DFT results

According to HSE06-D3(BJ)//r2SCAN+rVV10, the reaction Ge2H6(g) → GeH3* + GeH3* (dissociative adsorption) at the two atoms of one dimer (bare Ge and bare Ge) on otherwise H-terminated Si0.5Ge0.5(001)-(2×1), coherently strained to Si (−2.0% strain) (A = 2.36 nm² per surface cell) (remark: r2SCAN+rVV10 missed its lab check on barriers; one random arrangement of the alloy; other bonds change too; the product isn't quite the equation's) has a reverse barrier of 1.27 eV.

According to hybrid DFT (HSE06), a-HfO2/a-In3GaZn2O8 interface with a nearby oxygen vacancy (0.8 Å into the amorphous HfO2 from interface 1, total charge +2, reaction: H in the O vacancy + H on a nearby anion → the vacancy + H2) (remark: one path at one site in one model; may include a change elsewhere in the stack; not checked against measurements) has a reverse barrier of 0.95 eV.